compound, space group, system, functional, remark, result
rhombohedral Fe3VZr2, No. 166, -, PBEsol+SOC, doubtful: the result may owe much to the strain of another method's geometry, max. atomic spin moment m_s 1.554 Bohr magnetons
rhombohedral AlRuCl6, No. 166, -, PBEsol+SOC, not the ground state, max. atomic spin moment m_s 0.711 Bohr magnetons; maximum absolute m_orb over all atomic sites 0.697 Bohr magnetons
cubic CrYF6, No. 225, with the lattice vectors of YTiF6, DFT (LDA), -, max. atomic spin moment m_s 2.777 Bohr magnetons
rhombohedral FeInLa2O6, No. 148, with the lattice vectors of La2GaFeO6, DFT-r2SCAN, -, max. atomic spin moment m_s 4.002 Bohr magnetons
RuNO2F6, Cmmm, at 6 GPa, PBEsol+SOC, "doubtful: differences from other cells or methods may come from unequal k-meshes, smearings or other settings", max. atomic spin moment m_s 2.030 Bohr magnetons
monoclinic RuHCl6, No. 12, at 2 gigapascals, r²SCAN0, -, max. atomic spin moment m_s 2.066 Bohr magnetons
trigonal HgMn5S2Te4, No. 156, -, PBEsol+SOC, not the ground state, max. atomic spin moment m_s 4.419 Bohr magnetons; maximum absolute m_orb over all atomic sites 0.030 Bohr magnetons
orthorhombic VSc3O4Br4, No. 42, at 1.5 gigapascals, HSE06+D3(BJ), -, max. atomic spin moment m_s 1.646 Bohr magnetons